First-principles data

compound	space group	case	theory	remark	formation energy [eV/atom]
Cu2AgAsS4	Pmn21, no. 31	-	PET-OMat-S (machine-learned potential)	-	-0.17
Sn2NiMg	Cmmm, no. 65	-	MACE-MPA-0 (machine-learned potential)	-	-0.16
PtTaS2Se2	Cm, no. 8	2D sheet, thickness 1 layer	rVV10	-	-0.51
In2Cu3Pd4	C2/m, no. 12	-	DFT-PBEsol	-	-0.32
Ta2Nb2Ru5Co	Cm	-	DFT-r2SCAN	-	-0.28
BiSc5Se4	Immm, no. 71	-	SevenNet-0 (machine-learned potential)	-	-1.45
MoZnN2	P63mc, no. 186	-	optB88-vdW	doubtful: it includes the strain energy of another functional's geometry	-0.44
Ba3Zn2Sn3Pb	Cm	-	DFT-HSE06	-	-0.59
Ni4Pt3PdFe4Co4	C2/m, no. 12	-	BEEF-vdW	doubtful: it includes the strain energy of another functional's geometry	-0.03
Ga4CaO7	C2/c, no. 15	-	DFT-HSE06	-	-2.19
Rb4K2AsBi	P3m1, no. 156	-	SCAN+rVV10	-	-0.39
Nb4Ta3N7	P3m1, no. 156	-	MACE-MPA-0 (machine-learned potential)	-	-1.09
Li3PSe4	I-42m, no. 121	-	PET-OMAD-S (machine-learned potential)	-	-0.75
PtTe2	P63mc	sheet, 1 layer	r²SCAN+D3(BJ)	-	-0.28
CdZr	P4/nmm, no. 129	-	DFT (LDA)	doubtful: it includes the strain energy of another functional's geometry	-0.14
Sc2Pt5Zn	Pbam	-	OFR2	doubtful: it includes the strain energy of another functional's geometry	-1.08
Al2Ni3Co3Nb4	Pm, no. 6	-	DFT-PBEsol	-	-0.35
Ba2SrIrO6	C2/m	-	DFT-PBEsol	-	-2.17
TaZr2Ge2	P4/mbm, no. 127	-	DFT-r2SCAN	-	-0.79
Zn2HfSc	P4/mmm, no. 123	-	DFT-r2SCAN	-	-0.32
Bi2CuKCs4	R-3m, no. 166	-	PET-OMat-S (machine-learned potential)	-	-0.26
Cd2Mg2S3Se	P4/mmm, no. 123	-	DFT-r2SCAN	-	-1.14
Zn2Ir4TiHf	I-4m2, no. 119	-	DFT-r2SCAN	-	-0.73
Ag2Pd6B	Fm-3m, no. 225	-	DFT-HSE06	doubtful: it includes the strain energy of another functional's geometry	-0.29